Computed values

monoclinic (P21/c) ZrO2 with Nd on 6.25% of the cation sites and compensating vacancies on 1.56% of the O sites, stress-free, one quasi-random Zr30Nd2O63 cell; r2SCAN meta-GGA; orientationally averaged static dielectric constant, clamped cell: 20.6; lowest principal clamped static permittivity ε^S: 17.1; intermediate principal value of the clamped static dielectric tensor: 21.6; largest principal static dielectric constant at fixed strain: 23.0
InGaZnO4 (P2/m), Al on Ga's site next to a vacancy of O, Ga and Zn ordered in rows, charge +2, C1 symmetry, local vibrational mode: the 2nd highest of 4; r2SCAN meta-GGA (remark: the structure may be metastable in r2SCAN); KE(defect Al)/KE(mode): 0.35; mode kinetic energy fraction on O at 1.76 Å from the defect Al atom (higher value of 2 such neighbors): 0.31; fractional contribution to the mode's kinetic energy from the smaller contributor of 2 oxygen atoms 1.76 Å from the defect's aluminum: 0.26
tetragonal ZrSiO$_4$ (zirconium orthosilicate) (I4$_1$/amd), interstitial hydrogen neighboring an oxygen vacancy, most favourable atomic arrangement for each defect charge; r2SCAN meta-GGA (remark: not checked against measurements); charge-state -1 relaxation volume, Fermi level pinned to the valence band edge: -1.0 Å^3; relaxation volume for q = -1, E$_F$ at the CBM: -5.4 Å^3; linear strain dependence of the formation energy under in-plane biaxial tension on (001), defect charge -1, Fermi level pinned at the valence band edge: 65 meV/%; lowest slope of formation energy vs. tensile strain among defect orientations, uniaxial stress along [100], charge -1, Fermi level at the valence band maximum: -23 meV/%; maximum strain derivative of the defect formation energy over orientations, uniaxial tension along [100], charge state -1, Fermi level at the VBM: 86 meV/%
gaseous RuMeCl2⁺, triplet, cation of: dichloro(methyl)ruthenium; PBE0-D3(BJ)//ωB97X-D3(BJ) (remark: a ground state's spin is unsure); electronic energy of the S = 2 state relative to the S = 1 state: -0.07 eV
layered hexagonal AlN (layers constrained to be planar) with 50% of the cations replaced by Sc atoms that fill adjacent basal planes one after another, variable-cell relaxation to zero stress, Al$_{24}$Sc$_{24}$N$_{48}$ supercell; r²SCAN+rVV10; a lattice parameter: 3.555 angstrom; unit-cell edge c: 4.240 angstrom
(0001) LaF$_3$ surface, reaction La(acac)* + F* + Sn(acac)2(g) → La(acac)2* + SnF(acac)(g) at a top La atom (originally bonded to 9 F), surface unit cell of 1.33 nm²; HSE06-D3(BJ)//r²SCAN+rVV10 (remark: not checked against measurements; a state may be metastable); ligand-uptake reaction energy: -0.25 eV
CuBr-loss channel giving CuBr⁻ in gas-phase DEA to (CuBr)2; CCSD(T)//ωB97X-D3(BJ) (remark: not checked against measurements); thermodynamic threshold energy at 0 K: 1.07 eV
dehydrated a-SiO$_2$ (strained, exposed Si sites, 1.4 free OH nm⁻²), Mo atom (bonded to O and 4 Cl, and to O of the surface) of intact adsorbed MoOCl4, coverage 0.69 × 10¹⁴ cm⁻²; r²SCAN+rVV10 (remark: one small patch, and a learned potential made the glass; the surface is metastable, as it has a lower form; at best metastable, as a reacted form is lower); molybdenum–oxygen bond length: 1.66 angstrom; shortest Mo-Cl bond distance: 2.24 angstrom; distance from Mo to its farthest bonded Cl neighbor: 2.51 angstrom; d(Mo–O_surf): 2.25 angstrom; height above the topmost non-hydrogen atom of the adsorbate-free surface: 1.7 angstrom